* Ga₂InAs₃ in Imm2, no. 44: DFT (PBE) (remark: doubtful: it includes the strain energy of another functional's geometry) formation energy per atom -0.3 eV atom⁻¹
* Al₂GaP₂As (112̄0) in P3m1, no. 156, d_slab = 5.9 Å: DFT (r2SCAN) calculated smallest valence-to-conduction band gap at the same k-point 0.732 eV
* Li₄OI₂, neutral iodine vacancy (V_I) in a sheet, 28-atom supercell: DFT (PBEsol) (remark: doubtful) CBM depth below vacuum 2.6 eV
* L12 FeNi₃ (111) in Pm3̄m, no. 221, d_slab = 4.1 Å: DFT (PBE) WF 4.9 eV
* magnesium orthosilicate (Mg₂SiO₄) in P3̄m1, no. 164, nitrogen incorporated on the oxygen sublattice (N_O) (site 1 of 2), 1-in-24 replacement: DFT (r2SCAN) substitution energy 6.1 eV
* Ti4AlC2As in P-6m2, neutral Al-on-As antisite, 32-atom cell, from the pure elements: DFT-LDA (remark: doubtful: it includes the strain energy of another functional's geometry) E_form 1.0 eV
* brookite titania (010) in Pbca, no. 61, d_slab = 9.2 Å: WC CBM depth below vacuum 5.5 eV [measured: TiO2 (rutile, P42/mnm): electron affinity = 4 eV]
* zinc-blende Si₀.₅Ge₀.₅ (110), d_slab = 21.8 Å, hydrogen termination: DFT (PBE) CBM depth below vacuum 3.6 eV